Task: estimate the LDA result for K replacing Cs (KCs) in CsHIF7 (P-1) (1 of 4 replaced) (remark: doubtful: it includes the strain energy of another functional's geometry).
Answer: substitution energy 0.35 eV

Task: estimate the r²SCAN result for Pb replacing Al (PbAl) (next to 8 Al and 6 Mo) in Mo4Al3 (I4/mmm) (1 of 15 replaced).
Answer: substitution energy 2.06 eV

Task: estimate the r²SCAN result for Zr substituting for Ta in Hf2TaMoSi2 (Pmc21) (1 in 4).
Answer: substitution energy 0.41 eV

Q: What does MACE-MPA-0 (machine-learned potential) give for P substituting for S (next to 4 Sc) in Sc5AgS8 (I-4m2) (1 in 16)?
A: The substitution energy is 1.90 eV.

Task: estimate the HSE06+D3(BJ) result for Mg replacing In (MgIn) (site 2 of 2) in In3Te4 (R-3m) (1 of 12 replaced).
Answer: substitution energy -0.89 eV

Task: estimate the LDA result for Se replacing B (SeB) (site 3 of 3) in hP12-WB2 (1 of 32 replaced) (remark: doubtful: it includes the strain energy of another functional's geometry).
Answer: substitution energy 4.52 eV

Q: What does LDA give for Nb replacing W (NbW) (15-fold site) in W3CoB3 (Cmcm) (1 of 18 replaced) (remark: doubtful: it includes the strain energy of another functional's geometry)?
A: The substitution energy is -0.68 eV.

Q: What does AM05 give for Sb replacing Si (SbSi) in gittinsite (CaZrSi2O7) (1 of 6 replaced) (remark: doubtful: it includes the strain energy of another functional's geometry)?
A: The substitution energy is 6.33 eV.

Q: What does BEEF-vdW give for Ga replacing Ge (GaGe) in Ru4GeSi3 (P4/mmm) (1 of 4 replaced) (remark: doubtful: it includes the strain energy of another functional's geometry)?
A: The substitution energy is -0.46 eV.

Q: What does r2SCAN+SOC give for Sc replacing Lu (ScLu) in LuCo3B2 (P6/mmm) (1 of 6 replaced)?
A: The substitution energy is -0.10 eV.

Task: estimate the r2SCAN+rVV10 result for Sr replacing Ca (SrCa) in CaIrInGa2Al (Pmma) (1 of 4 replaced).
Answer: substitution energy 0.14 eV

Task: estimate the r²SCAN result for Ga substituting for Sn in L12 Pd3Sn (Pm-3m) (1 in 8).
Answer: substitution energy 0.25 eV

Task: estimate the optB86b-vdW result for Tl replacing In (TlIn) in InBiTe2 (R3m) (1 of 7 replaced) (remark: doubtful: it includes the strain energy of another functional's geometry).
Answer: substitution energy -0.23 eV

Task: estimate the r2SCAN+D3(BJ)-ATM+SOC result for As replacing Sb (AsSb) (site 3 of 3) in Ga3PSb2 (Pmm2) (1 of 8 replaced) (remark: doubtful: it includes the strain energy of another functional's geometry).
Answer: substitution energy -0.35 eV

Task: estimate the r2SCAN+D4 result for Na replacing Ag (NaAg) in Ag3SO4F (P-43m) (1 of 12 replaced).
Answer: substitution energy -3.46 eV

Task: estimate the rev-vdW-DF2 result for Re replacing Mo (ReMo) in MoCoNi2Si5 (I-4m2) (1 of 5 replaced) (remark: doubtful: it includes the strain energy of another functional's geometry).
Answer: substitution energy 0.70 eV

Q: What does r²SCAN give for Br replacing O (BrO) (site 3 of 4) in CaAl2O4 (P21/m) (1 of 16 replaced)?
A: The substitution energy is 7.70 eV.

Task: estimate the BEEF-vdW result for Pb replacing In (PbIn) in MgLaZn2In (I-4m2) (1 of 5 replaced).
Answer: substitution energy 0.16 eV

Q: What does HSE give for Sb replacing P (SbP) in montebrasite (LiHAlPO5) (1 of 4 replaced)?
A: The substitution energy is 5.71 eV.

Q: What does PBEsol+D3 give for Cd replacing Ga (CdGa) (site 1 of 2) in InGaSe2 (R3m) (1 of 8 replaced) (remark: doubtful: it includes the strain energy of another functional's geometry)?
A: The substitution energy is 0.75 eV.

Task: estimate the MACE-MPA-0 (machine-learned potential) result for As substituting for Se in Sn3Ge4SeTe6 (R3m) (1 in 4).
Answer: substitution energy 0.86 eV

Task: estimate the HSE result for Cl replacing Te (ClTe) (next to 6 Te) in PbTe3 (P4/nmm) (1 of 24 replaced) (remark: doubtful: it includes the strain energy of another functional's geometry).
Answer: substitution energy -0.53 eV

Task: estimate the r²SCAN result for Ni replacing Pd (NiPd) in Mg5PdZn2 (Fmmm) (1 of 4 replaced).
Answer: substitution energy 1.61 eV

Q: What does rMS-RPBEl give for Cu replacing Pt (CuPt) in orthorhombic PtSi (Pnma) (1 of 16 replaced) (remark: doubtful: it includes the strain energy of another functional's geometry)?
A: The substitution energy is 1.61 eV.

Q: What does PET-OMat-S+D3(BJ) (machine-learned potential) give for Sn replacing Ga (SnGa) (site 1 of 5) in Ga5AlP3As3 (P3m1) (1 of 15 replaced)?
A: The substitution energy is 0.99 eV.

Q: What does GGA-PBEsol give for Au replacing Cu (AuCu) in CoCu2Al4 (C2/m) (1 of 10 replaced)?
A: The substitution energy is -0.38 eV.

Task: estimate the TM result for Ni substituting for Co (next to 12 Co) in IrCo7 (Fm-3m) (1 in 28) (remark: doubtful: it includes the strain energy of another functional's geometry).
Answer: substitution energy -0.03 eV

Task: estimate the PET-OMat-S (machine-learned potential) result for Re substituting for Mn in Hf2MnB2 (P4/mbm) (1 in 6).
Answer: substitution energy -0.41 eV

Q: What does MACE-MPA-0 (machine-learned potential) give for Pt replacing Ta (PtTa) in C15 TaCo2 (Fd-3m) (1 of 8 replaced)?
A: The substitution energy is -0.67 eV.

Q: What does vdW-DF2 give for Mn replacing Ni (MnNi) in LaNi2Ag3 (P6/mmm) (1 of 12 replaced) (remark: doubtful: it includes the strain energy of another functional's geometry)?
A: The substitution energy is 0.49 eV.

Q: What does HSE give for Ga substituting for Al in ZrNbAlC (P63mc) (1 in 8) (remark: doubtful: it includes the strain energy of another functional's geometry)?
A: The substitution energy is -0.14 eV.

Task: estimate the GGA-PBEsol result for Y replacing Ca (YCa) in CaRuO3 (P6322) (1 of 6 replaced).
Answer: substitution energy -1.69 eV